First-principles data

optB88-vdW predicts that LuZrTi2P2 (I4mm) has an average volume per atom of 17.1 Å³/atom.

r2SCAN meta-GGA gives Sr2GeO4 (Ama2, #40) ((010)-plane biaxial strain: -2%) a strain energy of 3.966 meV/atom and a mean in-plane normal stress in the tension-positive convention of -2.042 GPa.

GGA-PBEsol gives ordered In0.25Ga0.75N (R3m, #160) (remark: doubtful) a static dielectric constant ε0 of 12.2.

GGA-PBEsol predicts that ordered InP0.6As0.4 (R3m, #160) has a bulk modulus of 62 GPa.

HSEsol gives NiCu3Ru4P4 (P-43m, #215) (remark: doubtful) a density of states within about 0.4 eV of the Fermi energy of 0.292 states/eV per atom.

r2SCAN meta-GGA gives VO (P4/nmm, #129) (+1.5% [100]/[001] shear strain) a density of states within about 0.2 eV of the Fermi energy of 0.624 states/eV per atom, a mean carrier speed at the Fermi energy of 3.854 10⁵ m/s, a strain energy of -1.050 meV/atom and a shear stress component of -1.966 GPa.

HSE06 hybrid DFT predicts that Pb2AcKSe4 (I4/mmm, #139) has a theoretical bandgap energy of 1.53 eV.

r2SCAN+SOC gives GaAlIn2P3As (Cm, #8) a theoretical bandgap energy of 1.35 eV.

HSE06 hybrid DFT predicts that Zn2Be2Se3S (Cm, #8) (remark: doubtful: it includes the strain energy of another functional's geometry) has an E_mix (ref. BeZnSe2 and BeZnS2, both Cm) of 13.83 meV/atom.

GGA-PBEsol predicts that Cs2H2SSe (Pm, #6) (remark: doubtful) has a hole effective mass mh* harmonically averaged over directions of 0.987 m_e.

rVV10 gives Ga2MgS2Te2 (C2, #5) (remark: doubtful: it includes the strain energy of another functional's geometry) a formation enthalpy of -0.71 eV/atom.

r2SCAN meta-GGA predicts that Ruddlesden–Popper Ti2Sr3O7 ((001)-plane biaxial strain: -1.6%) has a strain energy of 6.862 meV/atom and a mean in-plane normal stress in the tension-positive convention of -5.510 GPa.

PBEsol0 predicts that Bi2O2S (P-3m1) has a theoretical bandgap energy of 2.93 eV.

Measurements on SiC (4H, P63mc) find a thermal conductivity of 345 W/(m K) (single crystal, along c, 300 K, semi-insulating). Measurements on SiC (6H, P63mc) find a thermal conductivity of 4.9 W/(cm K) (in the basal plane, 298 K). Measurements on SiC (α, P63mc) find a thermal conductivity of 490 W/(m K) (300 K). GGA-PBEsol gives 8H-SiC (P63mc) a min. optical phonon freq. at Γ (imag. as negative) of 109.7 1/cm, an average lattice thermal conductivity at 300 K of 350.3 W m⁻¹ K⁻¹, a κL perpendicular to c at 300 K of 393.7 W m⁻¹ K⁻¹, a lattice thermal conductivity κL along c at 300 K of 263.5 W m⁻¹ K⁻¹ and a mean phonon thermal conductivity κph at 300 K, excluding phonon-isotope scattering of 395.9 W m⁻¹ K⁻¹.

optB88-vdW gives BiLuO2I2 (P4mm, #99) a hole effective mass mh* harmonically averaged over directions of 0.682 m_e, a Voigt–Reuss–Hill shear modulus of 21.38 GPa, a VRH-averaged elastic modulus E of 53.30 GPa, a C11 of 113.5 GPa and a C12 of 34.83 GPa.

GGA-PBEsol predicts that PbLaKF6 (P3, #143) has an elastic-constant Debye temperature TD of 272.1 K.